{"compound": "ScTaGe4", "space_group": "F222", "method": "PBE", "DOS within ~0.2 eV of EF [states/eV per atom]": 0.352}